## HfO₂ (Pca2₁), tantalum atom occupying a hafnium lattice site adjacent to a silicon atom occupying a hafnium lattice site, q = -2, S = 1/2, approximately C1 symmetry
HSE06 results
remark: the electron may be partly the host's own
integrated spin density summed over all Hf sites: 0.06 electrons
integrated spin density summed over all O sites: 0.22 electrons
integrated spin density summed over all Si sites: 0.00 electrons
integrated spin density summed over all Ta sites: 0.72 electrons